DFT results

When Zr3MgN [Pm-3m] is calculated with anisotropic Eliashberg theory in r2SCAN, the anisotropic Eliashberg Tc (r2SCAN, with any spin-orbit correction) is 0.3 K. When ZrTmN2 [R-3m] is calculated with anisotropic Eliashberg theory in r2SCAN, the anisotropic Eliashberg Tc (r2SCAN, with any spin-orbit correction) is 2.7 K. We ran anisotropic Eliashberg theory in r2SCAN on Ni8BaP4 [I4/m] and found that its anisotropic Eliashberg Tc (r2SCAN, with any spin-orbit correction) is 0.3 K. We ran anisotropic Eliashberg theory in r2SCAN on B2 ruthenium monoaluminide [Pm-3m] (spin-orbit: if heavy) and found that its anisotropic Eliashberg Tc (r2SCAN, with any spin-orbit correction) is 0.3 K.